crystal	functional	remark	result
amorphous La61Hf39 oxide	r2SCAN with HSE06's shift	a learned potential made the glass	computed Tauc band gap 5.31 eV; real part of the refractive index at 633 nm 2.064
amorphous Ga72Sn18Zn10 oxide	r2SCAN with HSE06's shift	a learned potential made the glass	real part of the refractive index at 633 nm 1.941
non-crystalline Ge₃₃Te₈Se₅₉ (at.%)	r2SCAN with HSE06's shift	a learned potential made the glass	real part of the refractive index at 1550 nm 2.669
non-crystalline TiO₂–HfO₂–La₂O₃ (44.4 mol% TiO₂, 38.6 mol% HfO₂, 17 mol% La₂O₃)	r2SCAN+rVV10	a learned potential made the glass	volumetric mass density 6.482 g/cm³; Young's modulus E 109 GPa; average cation coordination 6.35; mean bond length 2.191 Å; ΔE_f -3.63 eV atom⁻¹
non-crystalline Ge₁₂Sb₁₅Se₇₃ (at.%)	HSE	a learned potential made the glass	computed electronic band gap ignoring tail states 2.02 eV
amorphous Ta58La42 oxide	r2SCAN+rVV10	a learned potential made the glass	volumetric mass density 7.328 g/cm³; Young's modulus E 89.3 GPa; average cation coordination 6.54; mean bond length 2.231 Å; ΔE_f -3.39 eV atom⁻¹
amorphous Ga44In34Sn22 oxide	r²SCAN	a learned potential made the glass	low-frequency dielectric constant 13.9
non-crystalline Ge₂₂Si₁₁Te₂₂.₁S₄₄.₉ (at.%)	r2SCAN+D3	a learned potential made the glass	formation energy E_f -0.281 eV atom⁻¹